First-principles data

According to r²SCAN, Pd2Se in P63/mmc (on the lattice of Pd2Te) has a DOS near EF (about ±0.2 eV) of 0.693 states/eV per atom.

According to r²SCAN, Ru3Cr in Pmmn, #59 has a DOS near EF (about ±0.2 eV) of 0.969 states/eV per atom, a VRH shear modulus G of 170.2 GPa, an isotropic Young's modulus in the Voigt–Reuss–Hill (VRH) scheme of 433.5 GPa, a ν (Hill average) of 0.274, an isotropic aggregate VP of 6.947 km s⁻¹ and a transverse elastic wave velocity in the polycrystal of 3.878 km s⁻¹.

At the MS-B86bl level, Ni4Ta3 in I4/mmm, #139 shows a DOS near EF (about ±0.2 eV) of 0.497 states/eV per atom.

According to HSE, HfAlGe in Cmcm (+1.5% biaxial strain in the (001) plane) has a DOS near EF (about ±0.2 eV) of 0.334 states/eV per atom.